Calculated properties

| compound | symmetry | case | theory | remark | result |
|---|---|---|---|---|---|
| MnFe2Al4 | R-3m | at 10 GPa | DFT (PBEsol) | doubtful | lattice constant a 4.063 Å; lattice constant c 18.12 Å; density 5.280 g/cm³; mean distance to the nearest neighbour 2.382 Å; shortest distance from Mn to its first shell of neighbours 2.451 Å; longest distance from Mn to its first shell of neighbours 2.646 Å |
| orthorhombic Fe₂CoAl₂Ga₂ | Fmmm | -4.5% (001) biaxial strain | r2SCAN meta-GGA | - | lattice constant a 5.432 Å; lattice constant b 7.557 Å; lattice constant c 8.162 Å; density 7.217 g/cm³; mean distance to the nearest neighbour 2.327 Å; shortest distance from Fe to its first shell of neighbours 2.327 Å |